Calculated properties

crystal, space group, system, theory, remark, result
gaseous NHtBu, -, name: tert-butylaminyl radical, ωB97X-D3(BJ), -, zero-point energy 3.669 eV
TiAl, P4/mmm, "free-standing 0.78 nm diameter [001] nanowire, indices of the four-atom cell, 12 atoms per repeat, as Al6Ti6", PBEsol on rescaled r²SCAN geometries, this method missed its lab check on elements' work functions, work function Φ 3.47 eV
"Ta(NtBu)(NEt2)3 adsorbed on fluorinated monoclinic ZrO2(-111), with 18.0 F per nm²", -, "non-dissociative adsorption, θ = 0.56 nm⁻²", r²SCAN+rVV10, "the surface is metastable, as it has a lower form; a bond of the surface opens", energy cost of deforming the surface to its adsorbed geometry 2.42 eV; E_def(adsorbate) 1.08 eV; interaction energy of adsorbate and substrate frozen in their adsorbed geometries -5.16 eV; nonlocal dispersion contribution to the adsorption energy -0.80 eV
the gas-phase dissociation AlH(NMe3) → AlH + NMe3, -, -, ωB97M-V//ωB97X-D3(BJ), not checked against measurements, dissociation energy at 0 K 0.67 eV